We ran rev-vdW-DF2//r2SCAN+rVV10 on the reaction SiH2* → Si* + H2(g) (elimination from an adsorbed fragment; the group's H leaves with one of its own H atoms) bridging the two atoms of one dimer (Si and Si) on otherwise clean Si(001)-2×1 (2.36 nm² cell) (remark: not checked against measurements; a higher saddle may lie on the way) and found that its reaction barrier, largest energy increase from a minimum to a saddle is 1.56 eV and its barrier of the reverse reaction, largest rise from a local minimum to a saddle point is 0.22 eV.

When the reaction Si2H6(g) → SiH3* + SiH3* (dissociative adsorption; the two halves go to the two atoms of one dimer) at whichever two nearby dimer atoms give the lowest path (bare Ge and bare Ge) on clean Ge(001)-2×1, strained by −3.0% in its plane (2.41 nm² cell) is calculated with rev-vdW-DF2//r2SCAN+rVV10 (remark: r2SCAN+rVV10 missed its lab check on barriers; a lower path may exist), the forward reaction barrier from the adsorbed state is 1.05 eV, the E_TS relative to separated reactants is 0.60 eV, the ΔE‡_rev is 2.17 eV and the effective energy barrier (largest climb from any state to any later state on the path) is 1.05 eV.

We ran RPBE//r2SCAN+rVV10 on the reaction O-H* + O-Zr(NEt2)3* → (O)2Zr(NEt2)2* + HNEt2 (later ligand exchange; following O-H* + Zr(NEt2)4 → O-Zr(NEt2)3* + HNEt2; the grafted Zr is bonded to two O of the surface) on monoclinic ZrO2(-111) hydroxylated to 4.5 bridging OH/nm² (periodic cell with a 1.33 nm² cross section) (remark: r2SCAN+rVV10 missed its lab check on barriers) and found that its E_a is 0.67 eV and its reverse barrier from the adsorbed products is 0.56 eV.

When the reaction N-H* + N-Zr(C5H5)(NMe2)2* → (N)2Zr(C5H5)(NMe2)* + HNMe2 (later ligand exchange; following N-H* + ZrCp(NMe2)3 → N-Zr(C5H5)(NMe2)2* + HNMe2; the grafted Zr is bonded to one NH of the surface) on β-Si3N4(0001) with 6.0 NH2 and 6.0 NH per nm² (1.50 nm² cell) is calculated with rev-vdW-DF2//r2SCAN+rVV10 (remark: r2SCAN+rVV10 missed its lab check on barriers; may be largely strain), the E_a is 0.75 eV and the reverse barrier from the adsorbed products is 0.85 eV.

We ran rev-vdW-DF2//r2SCAN+rVV10 on the reaction Sb(CH3)3(g) → Sb(CH3)2* + CH3* (dissociative adsorption; Sb(CH3)2 goes to the P atom and CH3 to the Ga atom) at the two atoms of one dimer (bare Ga and bare P) on clean GaP(001) (2×4) surface reconstructed with mixed dimers (periodic cell with a 2.36 nm² cross section) (remark: r2SCAN+rVV10 missed its lab check on barriers) and found that its barrier height ΔE‡ referenced to the adsorbed reactant state is 1.54 eV, its TS energy relative to isolated reactants is 0.71 eV and its barrier ΔE‡ to the back reaction is 1.76 eV.

When the reaction CH3* + H* → CH4(g) (recombinative desorption) at a threefold atom at the trench's edge and the dimer atom that it bears (In-CH3 and As-H) on otherwise clean InAs(001)-β2(2×4) (2.96 nm² cell) is calculated with RPBE//r2SCAN+rVV10 (remark: r2SCAN+rVV10 missed its lab check on barriers; a higher saddle may lie on the way), the activation energy E_a is 1.57 eV and the reverse barrier from the adsorbed products is 2.22 eV.

We ran r2SCAN+rVV10 on the reaction H2S(g) → SH* + H* (dissociative adsorption; SH goes to the Ga atom and H to the As atom) at two bonded surface atoms (bare Ga and bare As) on clean (2×2)-reconstructed GaAs(111)A surface (1.66 nm² slab cell) (remark: this method missed its lab check on barriers) and found that its forward reaction barrier from the adsorbed state is 0.65 eV, its E_TS relative to separated reactants is 0.20 eV and its ΔE‡_rev is 0.88 eV.

We ran RPBE//r2SCAN+rVV10 on the reaction Mg-O-H* + TiCl4 → Mg-O-TiCl3* + HCl (next cycle's ligand exchange; following O-H* + MgCp2 → O-Mg(C5H5)* + CpH and then O-Mg(C5H5)* + H2O → O-Mg(OH)* + CpH; the grafted Mg is bonded to two O and one OH of the surface) on low-cristobalite SiO2(101) carrying 4.9 single (Q³) SiOH groups per 100 Å² (periodic cell with a 1.63 nm² cross section) (remark: r2SCAN+rVV10 missed its lab check on barriers; other bonds change too; the reference surface relaxed to a lower form; the starting fragment isn't quite the equation's) and found that its barrier height ΔE‡ referenced to the adsorbed reactant state is 0.47 eV and its effective activation barrier E_eff (maximum height of any state above any preceding state, desorption included) is 0.47 eV.